We ran harmonic transition-state theory on rev-vdW-DF2 on cyclo[C(CH2CH3)(O)CCCHCHCH]* → CH3CH2C(O)CCCHCHCH* on Mo(321) (remark: this method missed its lab check on barriers) and found that its decadic logarithm of the forward rate coefficient in s⁻¹ at 200 °C is 9.2, its decadic logarithm of the forward rate coefficient in s⁻¹ at 300 °C is 9.9, its decadic logarithm of the forward rate coefficient in s⁻¹ at 400 °C is 10.4 and its log10(k_−1/s⁻¹), reverse step, T = 300 °C is 5.8.
We ran harmonic transition-state theory on r2SCAN+rVV10//rev-vdW-DF2 on the reaction PH* → H* + P* on Ir(111) (remark: the same calculation in rev-vdW-DF2 missed its lab check on barriers; the saddle is mainly another motion than the bond's breaking) and found that its decadic logarithm of the forward rate coefficient in s⁻¹ at 200 °C is 8.4, its decadic logarithm of the forward rate coefficient in s⁻¹ at 300 °C is 9.3, its decadic logarithm of the forward rate coefficient in s⁻¹ at 400 °C is 9.9 and its log10 k_b (s⁻¹ per site, unit coverages) at 300 °C is 3.9.
When *CH2CHCHCH2O + *O → *CH2CHCHCHO + *OH on Rh(111) is calculated with harmonic transition-state theory on rev-vdW-DF2 (remark: this method missed its lab check on barriers; a lower path, on which other bonds change too, may exist; only an estimate, as no saddle converged), the log10 of the forward rate constant in s⁻¹ at 200 °C, per site at unit coverages is 2.2, the log10 of the forward rate constant in s⁻¹ at 300 °C, per site at unit coverages is 4.2, the log10 of the forward rate constant in s⁻¹ at 400 °C, per site at unit coverages is 5.6 and the log10 k_b (s⁻¹ per site, unit coverages) at 300 °C is 0.7.
We ran harmonic transition-state theory on RPBE//rev-vdW-DF2 on the reaction Ta((CH3)3CN)(N(CH3)2)2(NH3)* → Ta((CH3)3CN)(N(CH3)2)2(NH2)* + H* on N-terminated ε-TaN(10-11) and found that its decadic logarithm of the forward rate coefficient in s⁻¹ at 200 °C is 4.3, its decadic logarithm of the forward rate coefficient in s⁻¹ at 300 °C is 5.7, its decadic logarithm of the forward rate coefficient in s⁻¹ at 400 °C is 6.8 and its log10 k_b (s⁻¹ per site, unit coverages) at 300 °C is 4.0.
When scission of surface-bound Ti(CH3)(NH2)Cl3 into surface-bound Ti(CH3)Cl3 and NH2 on the N/Ti termination of TiN(100) is calculated with harmonic transition-state theory on rev-vdW-DF2 (remark: this method missed its lab check on barriers), the decadic logarithm of the forward rate coefficient in s⁻¹ at 200 °C is 0.2, the decadic logarithm of the forward rate coefficient in s⁻¹ at 300 °C is 2.4, the decadic logarithm of the forward rate coefficient in s⁻¹ at 400 °C is 3.9 and the log10 k_b (s⁻¹ per site, unit coverages) at 300 °C is 3.8.
We ran harmonic transition-state theory on rev-vdW-DF2 on the elementary step CH2OH* → HCHO* + H* at the Co/Si-terminated (100) surface of CoSi (remark: this method missed its lab check on barriers) and found that its decadic logarithm of the forward rate coefficient in s⁻¹ at 200 °C is 8.5, its decadic logarithm of the forward rate coefficient in s⁻¹ at 300 °C is 9.2, its decadic logarithm of the forward rate coefficient in s⁻¹ at 400 °C is 9.8 and its log10 k_b (s⁻¹ per site, unit coverages) at 300 °C is 5.2.
We ran harmonic transition-state theory on r2SCAN+rVV10//rev-vdW-DF2 on Al–F bond cleavage (Al(N(CH3)2)3F* → Al(N(CH3)2)3* + F*) on the Al/Ir termination of IrAl(110) (remark: the same calculation in rev-vdW-DF2 missed its lab check on barriers) and found that its decadic logarithm of the forward rate coefficient in s⁻¹ at 200 °C is 4.0, its decadic logarithm of the forward rate coefficient in s⁻¹ at 300 °C is 5.8, its decadic logarithm of the forward rate coefficient in s⁻¹ at 400 °C is 7.0 and its log10 k_b (s⁻¹ per site, unit coverages) at 300 °C is 9.2.
We ran harmonic transition-state theory on rev-vdW-DF2 on *SiBr2I → *SiBr2 + *I on NbSi2(10-12) (Si-terminated) (remark: this method missed its lab check on barriers) and found that its decadic logarithm of the forward rate coefficient in s⁻¹ at 200 °C is 11.7, its decadic logarithm of the forward rate coefficient in s⁻¹ at 300 °C is 11.8, its decadic logarithm of the forward rate coefficient in s⁻¹ at 400 °C is 11.9 and its log10 k_b (s⁻¹ per site, unit coverages) at 300 °C is 8.1.
When *CH2CHC(O)CHCCHC + *O → *CHCHC(O)CHCCHC + *OH on Ru(0001) is calculated with harmonic transition-state theory on RPBE//rev-vdW-DF2, the log10 of the forward rate constant in s⁻¹ at 200 °C, per site at unit coverages is -2.9, the log10 of the forward rate constant in s⁻¹ at 300 °C, per site at unit coverages is -0.1, the log10 of the forward rate constant in s⁻¹ at 400 °C, per site at unit coverages is 1.9 and the log10 k_b (s⁻¹ per site, unit coverages) at 300 °C is 3.5.
When the elementary step SiFI2* → SiI2* + F* at the Ni/Si-terminated (111) surface of NiSi is calculated with harmonic transition-state theory on r2SCAN+rVV10//rev-vdW-DF2 (remark: the same calculation in rev-vdW-DF2 missed its lab check on barriers; no saddle was found on the path), the decadic logarithm of the forward rate coefficient in s⁻¹ at 200 °C is 7.5, the decadic logarithm of the forward rate coefficient in s⁻¹ at 300 °C is 8.6 and the decadic logarithm of the forward rate coefficient in s⁻¹ at 400 °C is 9.3.
When *CH3CH(CH3)NCH → *CH3C(CH3)NCH + *H on CoSi2(111) (Si-terminated) is calculated with harmonic transition-state theory on optB88-vdW//rev-vdW-DF2 (remark: the same calculation in rev-vdW-DF2 missed its lab check on barriers), the decadic logarithm of the forward rate coefficient in s⁻¹ at 200 °C is 2.7, the decadic logarithm of the forward rate coefficient in s⁻¹ at 300 °C is 4.4, the decadic logarithm of the forward rate coefficient in s⁻¹ at 400 °C is 5.7 and the log10 k_b (s⁻¹ per site, unit coverages) at 300 °C is 6.2.
We ran harmonic transition-state theory on r2SCAN+rVV10//rev-vdW-DF2 on Al(CH3)ClF* → AlClF* + CH3* on Al-terminated RuAl(100) (remark: the same calculation in rev-vdW-DF2 missed its lab check on barriers; no saddle, as the path falls straight to the products) and found that its decadic logarithm of the forward rate coefficient in s⁻¹ at 200 °C is -2.7, its decadic logarithm of the forward rate coefficient in s⁻¹ at 300 °C is 0.0, its decadic logarithm of the forward rate coefficient in s⁻¹ at 400 °C is 2.0, its log10 k_b (s⁻¹ per site, unit coverages) at 300 °C is 8.8 and its reactive sticking coefficient at 300 °C (log10) is 0.0.
When the decomposition SiH2CH2CHCH2* → SiHCH2CHCH2* + H* over Si-terminated IrSi(011), indexed with b < a < c is calculated with harmonic transition-state theory on optB88-vdW//rev-vdW-DF2 (remark: the same calculation in rev-vdW-DF2 missed its lab check on barriers), the decadic logarithm of the forward rate coefficient in s⁻¹ at 200 °C is 10.2, the decadic logarithm of the forward rate coefficient in s⁻¹ at 300 °C is 10.7, the decadic logarithm of the forward rate coefficient in s⁻¹ at 400 °C is 11.1 and the log10 k_b (s⁻¹ per site, unit coverages) at 300 °C is 9.5.
We ran harmonic transition-state theory on RPBE//rev-vdW-DF2 on the reaction CO2* → CO* + O* on Al/Ni-terminated NiAl(110) precovered with 4.3 CO per nm² (cell cross-section 0.94 nm^2) (remark: the saddle is mainly another motion than the bond's breaking; the reactant is unbound in this method, so this means little) and found that its decadic logarithm of the forward rate coefficient in s⁻¹ at 200 °C is 8.8, its decadic logarithm of the forward rate coefficient in s⁻¹ at 300 °C is 9.5 and its decadic logarithm of the forward rate coefficient in s⁻¹ at 400 °C is 10.0.
We ran harmonic transition-state theory on RPBE//rev-vdW-DF2 on BN* → B* + N* on Al-terminated Al3Ta(110) and found that its decadic logarithm of the forward rate coefficient in s⁻¹ at 200 °C is -7.7, its decadic logarithm of the forward rate coefficient in s⁻¹ at 300 °C is -4.1, its decadic logarithm of the forward rate coefficient in s⁻¹ at 400 °C is -1.5 and its log10 k_b (s⁻¹ per site, unit coverages) at 300 °C is 9.4.
When the reaction Ti(C2H5)CpCl2* → TiCpCl2* + C2H5* on Al-terminated Al3Ti(110) is calculated with harmonic transition-state theory on r2SCAN+rVV10//rev-vdW-DF2 (remark: the same calculation in rev-vdW-DF2 missed its lab check on barriers; a bond is so stretched that an adsorbate may be little more than its pieces; may include the slab's own magnetism; the barrier may be far too high, as the path may not begin at the reactant's lowest pose), the decadic logarithm of the forward rate coefficient in s⁻¹ at 200 °C is 4.4, the decadic logarithm of the forward rate coefficient in s⁻¹ at 300 °C is 5.9 and the decadic logarithm of the forward rate coefficient in s⁻¹ at 400 °C is 6.9.
When the reaction CH3NCH* → CH3N* + CH* on Al/Sc-terminated Al3Sc(111) is calculated with harmonic transition-state theory on RPBE//rev-vdW-DF2, the decadic logarithm of the forward rate coefficient in s⁻¹ at 200 °C is 3.8, the decadic logarithm of the forward rate coefficient in s⁻¹ at 300 °C is 5.5, the decadic logarithm of the forward rate coefficient in s⁻¹ at 400 °C is 6.6 and the log10 k_b (s⁻¹ per site, unit coverages) at 300 °C is 1.0.
We ran harmonic transition-state theory on rev-vdW-DF2 on *SiFCH3 → *SiCH3 + *F on Mo3Si(110) (Si-terminated) (remark: this method missed its lab check on barriers) and found that its decadic logarithm of the forward rate coefficient in s⁻¹ at 200 °C is 7.5, its decadic logarithm of the forward rate coefficient in s⁻¹ at 300 °C is 8.4, its decadic logarithm of the forward rate coefficient in s⁻¹ at 400 °C is 9.0 and its log10 k_b (s⁻¹ per site, unit coverages) at 300 °C is 7.4.
We ran harmonic transition-state theory on rev-vdW-DF2 on the elementary step c-(CH2CHCHCHCHCH)* → C6H6* + H* over Ni(111) (remark: this method missed its lab check on barriers) and found that its decadic logarithm of the forward rate coefficient in s⁻¹ at 200 °C is 10.5, its decadic logarithm of the forward rate coefficient in s⁻¹ at 300 °C is 11.0, its decadic logarithm of the forward rate coefficient in s⁻¹ at 400 °C is 11.3 and its log10 k_b (s⁻¹ per site, unit coverages) at 300 °C is 4.0.
We ran harmonic transition-state theory on RPBE//rev-vdW-DF2 on the reaction Ti(C6H6)* → Ti(cyclo[CCHCHCHCHCH])* + H* on Si-terminated TiSi(210) (axes b < c < a) (remark: the barrier may be too low, as DFT didn't follow the whole path) and found that its decadic logarithm of the forward rate coefficient in s⁻¹ at 200 °C is 1.8, its decadic logarithm of the forward rate coefficient in s⁻¹ at 300 °C is 3.7, its decadic logarithm of the forward rate coefficient in s⁻¹ at 400 °C is 5.1 and its log10 k_b (s⁻¹ per site, unit coverages) at 300 °C is 6.1.
We ran harmonic transition-state theory on rev-vdW-DF2 on the decomposition HCHO* → CH2* + O* over Si-terminated PtSi(011), indexed with b < a < c (remark: this method missed its lab check on barriers) and found that its decadic logarithm of the forward rate coefficient in s⁻¹ at 200 °C is 2.5, its decadic logarithm of the forward rate coefficient in s⁻¹ at 300 °C is 4.4, its decadic logarithm of the forward rate coefficient in s⁻¹ at 400 °C is 5.8 and its reactive sticking coefficient at 300 °C (log10) is 0.0.
When F transfer from adsorbed SiH3F to the Si/Ti-terminated C54-TiSi2(131) surface (unit cell with a < b < c) to give SiH3* and F* is calculated with harmonic transition-state theory on RPBE//rev-vdW-DF2, the decadic logarithm of the forward rate coefficient in s⁻¹ at 200 °C is 9.6, the decadic logarithm of the forward rate coefficient in s⁻¹ at 300 °C is 10.1, the decadic logarithm of the forward rate coefficient in s⁻¹ at 400 °C is 10.5, the log10 k_b (s⁻¹ per site, unit coverages) at 300 °C is 0.2 and the reactive sticking coefficient at 300 °C (log10) is -1.3.
We ran harmonic transition-state theory on rev-vdW-DF2 on the reaction AlH(N(CH3)2)* → Al(N(CH3)2)* + H* on Al-terminated θ-CuAl2(001) (remark: this method missed its lab check on barriers) and found that its decadic logarithm of the forward rate coefficient in s⁻¹ at 200 °C is 4.4, its decadic logarithm of the forward rate coefficient in s⁻¹ at 300 °C is 5.9, its decadic logarithm of the forward rate coefficient in s⁻¹ at 400 °C is 6.9 and its log10 k_b (s⁻¹ per site, unit coverages) at 300 °C is 9.4.
When *SiClN(C(CH3)(NCH3))(CH3) dissociation to *SiN(C(CH3)(NCH3))(CH3) + *Cl on the Si termination of RhSi(011) (MnP-type cell with b < a < c) is calculated with harmonic transition-state theory on rev-vdW-DF2 (remark: this method missed its lab check on barriers; the saddle has no imaginary mode on a rigid slab), the decadic logarithm of the forward rate coefficient in s⁻¹ at 200 °C is 9.7, the decadic logarithm of the forward rate coefficient in s⁻¹ at 300 °C is 10.1, the decadic logarithm of the forward rate coefficient in s⁻¹ at 400 °C is 10.5 and the log10 k_b (s⁻¹ per site, unit coverages) at 300 °C is 9.3.
We ran harmonic transition-state theory on rev-vdW-DF2 on CH3O* dissociation to HCHO* + H* on the (110) face of the γ phase of TiAl, Al-terminated (remark: this method missed its lab check on barriers) and found that its decadic logarithm of the forward rate coefficient in s⁻¹ at 200 °C is -1.5, its decadic logarithm of the forward rate coefficient in s⁻¹ at 300 °C is 0.8, its decadic logarithm of the forward rate coefficient in s⁻¹ at 400 °C is 2.5 and its log10 k_b (s⁻¹ per site, unit coverages) at 300 °C is -0.3.